Calculated properties

Q: What does r2SCAN+rVV10 give for C18H9N5 in P-1?
A: The volume is 10.2 Å³ per atom.

Q: What does r2SCAN+rVV10 give for orthorhombic YBi$_5$ in Cmmm?
A: The volume is 30.4 Å³ per atom.